First-principles data

compound, system, functional, remark, result
V_O defect in the interface region of a-HfO2 on a-Al2O3, "d = 1.0 Å from interface 2 into a-Al2O3, first shell 2 Al / 1 Hf", HSE06, one site in one model; a metastable level; this method missed its lab check; includes rebonding, "vertical charge transition level above the VBM of amorphous HfO2 (charge +1 → 0) 5.08 eV; structural relaxation energy after vertical charging, q = +1 to q = 0 1.72 eV; vertical charge transition level above the VBM of amorphous HfO2 (charge 0 → +1) 1.77 eV; structural relaxation energy after vertical charging, q = 0 to q = +1 1.59 eV; mass-weighted structural difference between the equilibrium geometries in charge states +1 and 0 13.5 amu^½ Å"
"substitutional titanium (Ti_Hf) near the interface in an amorphous HfO2-on-SiO2 stack, both layers amorphous", "distance to interface 2 = 0.4 Å, in a-HfO2, O coordination number 7", HSE06, one site in one model; a metastable level; the glass itself may hold the carrier; includes a wider rearrangement of the stack; not converged with the cell's size; this method missed its lab check; includes rebonding, "vertical charge transition level above the VBM of amorphous HfO2 (charge -3 → -2) 2.21 eV; structural relaxation energy after vertical charging, q = -3 to q = -2 2.45 eV; mass-weighted structural difference between the equilibrium geometries in charge states -2 and -3 23.7 amu^½ Å"